First-principles data

Ru(acac)2(ad) + H(ad) → Ru(acac)(ad) + acacH(ad) on the (10$\bar{1}$5) face of ruthenium, Hacac: acetylacetone (enol), acac: acetylacetonate by optB88-vdW//rev-vdW-DF2 (remark: this method puts whole depositions too far uphill) -> energy change of the surface reaction, each species adsorbed on its own 0.08 eV
dissociation of adsorbed CH$_3$C(N)NCH$_2$O into adsorbed CH$_3$C(N)NCHO and H on Cu(111) by harmonic transition-state theory on rev-vdW-DF2 (remark: this method missed its lab check on barriers) -> log10 k$_{fwd}$ (s⁻¹) at 200 °C 6.6, log10 k$_{fwd}$ (s⁻¹) at 300 °C 7.8, log10 k$_{fwd}$ (s⁻¹) at 400 °C 8.6, log10 k$_b$ (s⁻¹ per site, unit coverages) at 300 °C 2.8
NaCl-type Zn$_{0.67}$Mg$_{0.33}$O with sodium substituting for 4.17% of the cations and charge-balancing vacancies at 2.08% of the oxygen positions, zero stress, one Zn$_{30}$Mg$_{16}$Na$_2$O$_{47}$ special quasirandom structure (SQS) by r2SCAN+rVV10 -> volume per cation 19.11 Å^3
a-HfO$_2$ with a surface OH coverage of 6.7 per nm², dichlorobis(cyclopentadienyl)hafnium adsorbed on a full inhibitor layer of acetylacetone (enol) (bound by Hacac + OH* → C5H7O2* + H2O; 3.3 per nm²), lateral cell area: 1.19 nm² by HSE06-D3(BJ)//r2SCAN+rVV10 (remark: not checked against measurements; one patch of a glass that a learned potential made) -> ΔE$_{ads}$ for the molecularly adsorbed state (negative = stable) -0.81 eV
gas-phase ion-pair formation e⁻ + IrCp(CO)(PF3) → Ir(CO)(PF3)⁺ + Cp⁻ + e⁻ by r2SCAN-D4//ωB97X-D3(BJ) (remark: not checked against measurements) -> thermochemical reaction threshold ΔE(0 K) 10.63 eV
the reaction SiH4* → SiH3* + H* on Co/Si-terminated CoSi(100) precovered with 8.5 Cl per nm², 1.17 nm² cell by r2SCAN+rVV10//rev-vdW-DF2 (remark: the same calculation in rev-vdW-DF2 missed its lab check on clean surfaces' barriers; the surface itself rearranges; the energy of spin polarization is rev-vdW-DF2's; the slab's lower magnetic state isn't used) -> energy barrier for the surface reaction from the adsorbed initial state 0.78 eV, reverse reaction barrier with respect to separately adsorbed products 0.87 eV, energy of the activated complex relative to the reactant in the gas phase 0.59 eV
Nb$_5$Te$_4$ (I4/m, #87), cell and coordinates from the r²SCAN meta-GGA by HSE06 -> ρ₀λ product along a (constant mean free path approximation) 30.6 ×10⁻¹⁶ Ω m², c-axis ρ₀λ figure of merit in the constant-mean-free-path approximation 16.4 ×10⁻¹⁶ Ω m², resistivity × mean free path (constant MFP, based on direction-averaged conductivity) 23.8 ×10⁻¹⁶ Ω m²
Al(C2H5)2Cp adsorbed on Al-terminated Al3Ta(110) by detailed balance with unit sticking on r2SCAN+rVV10//rev-vdW-DF2 (remark: the same calculation in rev-vdW-DF2 missed its lab check on binding energies; some starts fell apart, so it may be short-lived) -> log10 of the desorption rate constant in s⁻¹ at 200 °C 9.2, log10 of the desorption rate constant in s⁻¹ at 300 °C 10.7, log10 of the desorption rate constant in s⁻¹ at 400 °C 11.7
monoclinic (P21/c) ZrO2 with La on 6.25% of the cation sites, compensating vacancies on 1.56% of the O sites and uncompensated vacancies on 3.12% of the O sites, stress-free, one quasi-random Zr30La2O61 cell by r2SCAN+rVV10 (remark: not checked against measurements) -> mean static k value at fixed strain 21.2, ε$_∞$ (mean) 5.54, smallest principal component of the clamped static dielectric tensor 17.5, median principal value of the static relative permittivity tensor, constant strain 22.0, maximum principal value of the clamped static dielectric tensor (constant strain) 24.2
pre-reaction complex of the gas-phase ligand exchange RhCl(PF3)2 + AlH(CH3)2 → RhH(PF3)2 + Al(CH3)2Cl, spin singlet by ωB97X-D3(BJ) -> relative entropy at 298 K and 1 bar (vs. separated reactants) -192.5 J/(mol K), r_Rh–Al (extra reactant–reactant bond) 2.60 angstrom, Mayer bond order (MBO) of the additional Rh–Al bond linking the reactants 0.33, r_Rh–C (extra reactant–reactant bond) 2.20 angstrom, Mayer bond order (MBO) of the additional Rh–C bond linking the reactants 0.58, net Hirshfeld charge on the first reactant moiety 0.08 e
a-InGaZnO$_4$ (cooling rate 270 K/ps), O atom (of a hydroxyl; neighbours In at 2.19 Å (which has 6 O), In at 2.19 Å (6 O), In at 2.42 Å (3 O); H at 0.983 Å; 0.98 Å from the defect) at interstitial H (charge -1; as a hydroxyl; nearest metals In at 2.6 Å, In at 2.7 Å, Ga at 2.8 Å, In at 2.8 Å and In at 3.0 Å) by r2SCAN ΔSCF (remark: a learned potential made the glass; metals trap two of the electrons, and in HSE06 such forms are almost never as stable as charge +1; includes a lasting rearrangement of the glass; without the cell's charged background, about 0.2 eV higher per unit of positive charge) -> O 1s core-level binding energy shift relative to the O average in the defect-free film 1.80 eV
tetragonal (P42/nmc) ZrO2 with La on 12.5% of the cation sites and compensating vacancies on 3.12% of the O sites, with the dopants filling adjacent cation planes in turn, normal to the polar phase's a axis, fully relaxed Zr$_{28}$La$_4$O$_{62}$ supercell by HSE06 (remark: not checked against measurements; the tetragonal cell is distorted, and is tetragonal only on average; the cell is held, and may deform if free) -> ε$_∞$ (mean) 4.60
electron-impact ion-pair formation from gas-phase W(C$_6$H$_6$) giving C$_6$H$_6$⁺ + W⁻ by PBE0-D3(BJ)//ωB97X-D3(BJ) (remark: not checked against measurements; a ground state's spin is unsure) -> thermochemical reaction threshold ΔE(0 K) 10.24 eV
amorphous In-Ga-Zn oxide (In:Ga:Zn = 1:1:4), Zn atom (bonded to 4 O; 3.16 Å from the defect) at interstitial H (charge +1; as a hydroxyl; nearest metals Zn at 2.3 Å, Ga at 2.4 Å, Ga at 2.7 Å, Zn at 2.8 Å and Zn at 3.2 Å) by HSE06 on r2SCAN geometries (remark: such values missed their lab check; a learned potential made the glass; includes a lasting rearrangement of the glass) -> ⁶⁷Zn NQCC (C_Q) 23.2 MHz
GaAl$_7$N$_8$ (Cm, #8), La incorporated on the Ga sublattice, ordered phase of the alloy by r2SCAN -> unpaired-spin count for q = +1 1, unpaired-spin count for q = 0 0.0
dissociation of adsorbed CH$_3$O into adsorbed CH$_3$ and O on Pt(111) by rev-vdW-DF2 -> length of the breaking C-O bond in the transition state 1.88 angstrom, imaginary frequency of the transition state (magnitude, rigid slab) 565 cm^-1, net Bader charge of the adsorbate at the transition state -0.40 e, E$_{ZPE}$(TS) − E$_{ZPE}$(IS) -0.09 eV